{"compound": "copper", "space_group": "Fm-3m", "system": "adsorbed F* on the (100) facet, (9 -1 1) vicinal slab, no reconstruction, steps ∥ [011], terraces 11.4 Å across, 1 F/7.6 Å of step, mid-terrace adsorption with 2-fold bonding to terrace Cu", "method": "RPBE on rescaled PBEsol geometries", "remark": "not checked against measurements", "E − E(most stable terrace site) [eV]": 0.00}